DFT results

## Sn2GeSi in P3m1, ε = +3% along [0001], all other strain components zero
DFT-LDA results
remark: doubtful
energy relative to the unstrained structure: 8.866 meV atom⁻¹

## OsRuAs4 in P2/m, +1.5% uniaxial strain along [001]
DFT (PBE) results
energy relative to the unstrained structure: 4.059 meV atom⁻¹
uniaxial stress (tension positive): 5.084 GPa

## Ta2O5 in Pmmn, under biaxial strain of +2.25% in the (001) plane, other dimensions fixed
DFT-LDA results
remark: doubtful: it includes the strain energy of another functional's geometry
energy relative to the unstrained structure: 33.45 meV atom⁻¹

## Hf2ZrTiO8 in P2, (001) plane strained biaxially by +2%
PET-MAD-S 1.6 (machine-learned potential) results
energy relative to the unstrained structure: 8.795 meV atom⁻¹
mean in-plane stress (negative in compression): 5.288 GPa

## MgZnO2 in R-3m, -2.25% uniaxial strain along [0001], other dimensions held
rigid-ion Morse (force field) results
energy relative to the unstrained structure: 4.967 meV atom⁻¹
uniaxial stress (tension positive): -7.701 GPa

## TaReS2Te2 in Imm2, (010) plane strained biaxially by +3%
SevenNet-0 (machine-learned potential) results
remark: doubtful: it relaxed to a cell whose proportions differ from the given one's by over 8%
energy relative to the unstrained structure: 5.829 meV atom⁻¹
mean in-plane stress (negative in compression): 1.321 GPa

## WNbO4 in P-6m2, -3% biaxial strain in the (0001) plane
PBE+D3(BJ) results
remark: doubtful
energy relative to the unstrained structure: 44.16 meV atom⁻¹

## Si2As2O in Cmc21, (100) plane strained biaxially by -2.25%
PET-OMat-S (machine-learned potential) results
energy relative to the unstrained structure: 3.124 meV atom⁻¹
mean in-plane stress (negative in compression): -1.214 GPa

## Mn9InGa2 in P-62m, +2% biaxial strain in the (0001) plane, other dimensions held
PET-OMat-S (machine-learned potential) results
energy relative to the unstrained structure: 3.463 meV atom⁻¹
mean in-plane stress (negative in compression): 1.626 GPa

## Ge9Si5 in R3m, under biaxial strain of +1.6% in the (0001) plane, other dimensions fixed
DFT (PBEsol) results
energy relative to the unstrained structure: 6.605 meV atom⁻¹
mean in-plane stress (negative in compression): 2.982 GPa

## Ge2BiSb3Te8 in Pm, +2.25% shear strain between [100] and [010]
MACE-MPA-0 (machine-learned potential) results
energy relative to the unstrained structure: 0.692 meV atom⁻¹
shear stress τ: 0.316 GPa

## MgZn3O4 in Cc, (001) plane strained biaxially by -1%
PET-OMat-S (machine-learned potential) results
energy relative to the unstrained structure: 1.455 meV atom⁻¹
mean in-plane stress (negative in compression): -1.831 GPa

## Pt6PbSb in P4/mmm, +1.5% uniaxial strain along [110], other dimensions held
PET-OMat-S (machine-learned potential) results
energy relative to the unstrained structure: 2.362 meV atom⁻¹
uniaxial stress (tension positive): 2.768 GPa

## ZrO2 in P42/nmc, +3% uniaxial deformation along [110]
rigid-ion Morse (force field) results
remark: doubtful
energy relative to the unstrained structure: 18.89 meV atom⁻¹
uniaxial stress (tension positive): 18.12 GPa

## In2Ga2AlN5 in C2221, ε = +1% along [010], all other strain components zero
GFN1-xTB (tight binding) results
energy relative to the unstrained structure: 0.575 meV atom⁻¹
uniaxial stress (tension positive): 1.261 GPa

## GaAl3P2Sb2 in P-4m2, (001) plane strained biaxially by +1%
SevenNet-l3i5 (machine-learned potential) results
energy relative to the unstrained structure: 1.291 meV atom⁻¹
mean in-plane stress (negative in compression): 0.826 GPa